RbNaMn2O4 (C2/m) was studied in r2SCAN+U+rVV10, where its formation energy equals -1.94 eV/atom.

Within r²SCAN, VMnSb (P4/nmm, tetragonal) is found to have a formation energy of -0.27 eV/atom.

Within r2SCAN+rVV10, NaRu4P4 (Cmmm, orthorhombic) is found to have a formation energy of -0.60 eV/atom.

Within r²SCAN, 1:2 ordered perovskite Ba3MgTa2O9 (nonmagnetic calculation) is found to have a formation energy of -3.31 eV/atom.

Ac2Pt3Si (P6/mmm, hexagonal) was studied in PBEsol, where its formation energy equals -1.05 eV/atom.

Within r²SCAN, ZrGa3 (P63/mmc, hexagonal) is found to have a formation energy of -0.41 eV/atom.

Within r²SCAN, kononovite (NaMg(SO4)F) is found to have a formation energy of -2.40 eV/atom.

NiBe2 (I4/mmm, tetragonal) was studied in PBE, where its formation energy equals -0.32 eV/atom.

K4RhO4 (I4/m, tetragonal) was studied in r²SCAN, where its formation energy equals -1.33 eV/atom.

Within r2SCAN+rVV10, Ba3Ge2O4Te3 (R3m, rhombohedral) is found to have a formation energy of -2.04 eV/atom.

Within r2SCAN+rVV10, ordered FrI0.5Br2.5 (Cm, monoclinic) is found to have a formation energy of -1.04 eV/atom.

LaPt3 (R-3m, rhombohedral) was studied in PBE, where its formation energy equals -0.94 eV/atom.

Within r2SCAN+rVV10, U(BH4)4 (I422, tetragonal) is found to have a formation energy of -0.14 eV/atom.

Within PBEsol, YNiSi2 (Cmcm, orthorhombic) is found to have a formation energy of -0.93 eV/atom.

Within r²SCAN, LiCaLaF6 (P3, trigonal) is found to have a formation energy of -4.07 eV/atom.

Within r²SCAN, Ni3BeSi4 (R-3m, rhombohedral) is found to have a formation energy of -0.43 eV/atom.

Within r2SCAN+rVV10, Ta3VTe2 (Pmma, orthorhombic) (nonmagnetic calculation) is found to have a formation energy of -0.19 eV/atom.

Within r2SCAN+rVV10, Gd3NCl6 (C2/m, monoclinic) is found to have a formation energy of -2.52 eV/atom.

MgNiPt2 (I4/mmm) was studied in PBE, where its formation energy equals -0.45 eV/atom.

LiCN (P4/nmm, tetragonal) was studied in rev-vdW-DF2, where its formation energy equals -0.18 eV/atom. When LiCN (Pnma) is measured, the formation enthalpy is -121 kJ/mol.

Rb2ZnFeO4 (I-4) was studied in PBE, where its formation energy equals -1.40 eV/atom.

La2Pt3Ge5 (Ibam, orthorhombic) was studied in r²SCAN, where its formation energy equals -0.93 eV/atom.

K3LaSb2 (I-42d, tetragonal) was studied in r2SCAN+rVV10, where its formation energy equals -0.78 eV/atom.

Within r²SCAN, OsO3 (P6/mmm, hexagonal) is found to have a formation energy of -1.04 eV/atom.